First-principles data

compound	symmetry	system	theory	remark	intrinsic resistivity at 300 K [μΩ cm]	measured
In2GaTe3	P-3m1	-	GGA-PBEsol	-	22.6	-
Ti6PdSb	Pm-3	-	GGA-PBEsol	-	74.4	-
Ca2Pt3Zn	R-3m	-	GGA-PBEsol	-	13.8	-
BaCa	Fd-3m	on the lattice of BaSr	r²SCAN	doubtful: two programs disagree under PBEsol	58.9	-
Pt2ZnCu5	I4/mmm	-	GGA-PBEsol	-	3.6	-
Ta2InAl	I-4m2	-	GGA-PBEsol	-	35.4	-
La3RhAl3Ge2	P-62m	-	GGA-PBEsol	-	53.3	-
TiNbMoZn	P4mm	-	r²SCAN	-	42.1	-
CaAu2Ge2	I4/mmm	on the lattice of CaPd2Ge2	GGA-PBEsol	-	15.4	-
Nb2Al3	P4/m	on the lattice of Zr2Al3	GGA-PBEsol	-	52.8	-
HfNbMo	Imma	-	r²SCAN	-	24.4	-
Cu	Fm-3m	+1.5% biaxial strain in the (110) plane	GGA-PBEsol	-	1.7	unstrained Cu (Fm-3m): resistivity = 1.673 μΩ cm (293 K)
ScPt2In	I-4m2	-	r²SCAN	-	14.3	-
LaIrPt	P-6m2	-	r²SCAN	doubtful	35.5	-
Heusler LuAu2In	-	-	GGA-PBEsol	-	16.8	-
Sr2AuAg	P4/mmm	-	GGA-PBEsol	-	14.4	-
TaV2Ge6	C222	-	r²SCAN	-	74.1	-
CoNi2CuAl4	Pmmm	-	r²SCAN	-	11.0	-
CuInSb	P4/nmm	on the lattice of AuInSb	r²SCAN	-	20.9	-
TiVMo2N2	Imm2	-	r²SCAN	-	30.6	-
SrMgAgSi2	I-4m2	-	r²SCAN	-	10.6	-
YNi4Ga	Cmmm	-	GGA-PBEsol	-	13.1	-
Cu5Ag	F-43m	-	r²SCAN	-	5.7	-
Ca2CdAl7	P4mm	-	GGA-PBEsol	-	22.0	-
CaGeC	P4/nmm	-	GGA-PBEsol	-	31.7	-
NbRu5Al4	P4/mmm	-	r²SCAN	-	13.5	-
HfNb3Ti2N6	P3m1	on the lattice of HfNb3V2N6	r²SCAN	-	88.8	-
Ta2MoCN2	Ama2	-	r²SCAN	-	28.8	-
TiNi6In	P4/mmm	-	r²SCAN	-	17.9	-
Pd5Au2Cu	I4/mmm	-	r²SCAN	-	5.6	-
SrNi2Zn3	P6/mmm	-	GGA-PBEsol	-	13.6	-
MoNiAs	P-62m	-	GGA-PBEsol	-	85.3	-